DFT results

clean Mo(100) + 7.6 N/nm², recoil ejection of N from the surface, PKA: N with 4 N–Mo bonds to the surface, depth from topmost atom: 0.03 Å, direction: outward normal, cell: 0.79 nm², temperature: 0 K by r2SCAN molecular dynamics (remark: not checked against measurements) -> outward kinetic energy of escaped nitrogen (estimated, 7.563 eV recoil) 0.16 eV, outward kinetic energy of escaped nitrogen (estimated, 10.22 eV recoil) 2.97 eV